r2SCAN meta-GGA run on strontium copper nitride (Sr₆Cu₃N₅) (space group P4₂mc, no. 105), Coᵢ center (remark: with one Cu atom pushed out of its site) finished: V(host + one Co atom) − V(host) = 19.5 Å^3
r2SCAN meta-GGA run on lanthanum zinc oxide (La₂ZnO₄) (space group Pnma, no. 62), Coᵢ center finished: V(host + one Co atom) − V(host) = -1.0 Å^3, change in the cell's net magnetic moment due to a single cobalt interstitial = 3 μB
r2SCAN meta-GGA run on calcium tin oxide (Ca₂SnO₄) (space group Pbam, no. 55), Coᵢ center finished: V(host + one Co atom) − V(host) = 14.2 Å^3, change in the cell's net magnetic moment due to a single cobalt interstitial = 1 μB
r2SCAN meta-GGA run on Ni-Cu compound NiCu₁₅ (space group P-6m2, no. 187), Coᵢ center finished: V(host + one Co atom) − V(host) = 22.6 Å^3, change in the cell's net magnetic moment due to a single cobalt interstitial = 2.33 μB